Computed values

Formula	Space group	Case	Theory	Ru IS vs. Ru metal [mm/s]	Quadrupolar coupling constant at the Ru nucleus [mm/s]	EFG tensor eigenvalue V<sub>zz</sub> for Ru [×10²¹ V/m²]	Asymmetry parameter η of the Ru EFG tensor
Sc3Ru2Si3	Cmcm	99Ru Mössbauer spectrum	r²SCAN	-0.19	-0.37	-4.77	0.52
Ag<sub>3</sub>RuBr<sub>6</sub>Cl<sub>2</sub>	C2/m	Ru-99 Moessbauer spectrometry	r2SCAN+rVV10	-0.50	-0.70	-9.03	0.36
Y2RuCuC	P4/mmm	ruthenium-99 Mössbauer spectra	r²SCAN	0.05	-2.35	-30.4	0.00
YRuGa	Pnma	99Ru Mössbauer spectrum	r²SCAN	-0.27	0.52	6.70	0.09